Simulation summary

PBEsol on HSE06 geometries run on HfO2/SiO2 on Si(001) (model 2), Si dangling bond (backed by three Si) (charge 0; spin moment 1 μB; 0.8 Å into the Si from the Si/SiO2 interface at the channel's upper face; nearest its centre are Si at 0.0 Å, Si at 2.3 Å and Si at 2.3 Å) in a stack (remark: atoms' shifts narrowly missed their lab check; one small model of the interface) finished: initial-state Si 2p BE with the defect minus that without it, for one atom 0.0 Å from the defect center = 0.17 eV, defect-induced initial-state Si 2p binding-energy shift for one atom 2.3 Å from the defect center (lower-valued of 2 site types at that distance) = -0.03 eV, defect-induced Si 2p XPS binding energy shift in the initial-state approximation, averaged over the 2 atoms forming the higher-valued of 2 sets located 2.3 Å from the center of the defect = 0.07 eV, initial-state O 1s BE with the defect minus that without it, for one atom 3.0 Å from the defect center = -0.01 eV, mean defect-induced chemical shift of the silicon 2p binding energy (initial state, 2 atoms at 3.4 Å from the defect centre) = 0.04 eV, initial-state Si 2p BE with the defect minus that without it, for one atom 3.8 Å from the defect center = 0.00 eV
PBEsol on HSE06 geometries run on Si(001)–Si4O5N2 interface, Si vacancy (charge 0; 1.8 Å into the Si from the interface; nearest its centre are O at 1.2 Å, Si at 2.2 Å and Si at 2.3 Å) in a stack (remark: atoms' shifts narrowly missed their lab check; one small model of the interface; atoms move off their sites) finished: defect-induced Si 2p BE shift without final-state effects (one atom 3.9 Å from the defect center, maximum signed value of the 3 site types there) = 0.70 eV, mean initial-state Si 2p core-level shift (CLS) in binding energy due to the defect for 2 atoms at 4.0 Å from its centre (lower in value of 2 inequivalent sets there) = -0.40 eV, defect-induced Si 2p XPS binding energy shift in the initial-state approximation for the one atom of the higher-valued of 2 types located 4.0 Å from the center of the defect = -0.26 eV, initial-state O 1s BE with the defect minus that without it, for one atom 4.1 Å from the defect center = 0.35 eV
PBEsol on HSE06 geometries run on SiO2 on (001) silicon (model 2), Si dangling bond (backed by three O) (charge 0; spin moment 1 μB; 2.6 Å into the amorphous SiO2 from the interface; nearest its centre are Si at 0.0 Å, O at 1.6 Å and O at 1.6 Å) in a stack (remark: atoms' shifts narrowly missed their lab check; one small model of the interface) finished: initial-state Si 2p BE with the defect minus that without it, for one atom 0.0 Å from the defect center = 0.28 eV, mean defect-induced chemical shift of the oxygen 1s binding energy (initial state, 3 atoms at 1.6 Å from the defect centre) = 0.10 eV, mean defect-induced chemical shift of the silicon 2p binding energy (initial state, 2 atoms at 3.0 Å from the defect centre) = 0.02 eV, initial-state Si 2p BE with the defect minus that without it, for one atom 3.1 Å from the defect center = 0.03 eV, initial-state O 1s BE with the defect minus that without it, for one atom 3.3 Å from the defect center = 0.01 eV, initial-state O 1s BE with the defect minus that without it, for one atom 3.5 Å from the defect center = 0.01 eV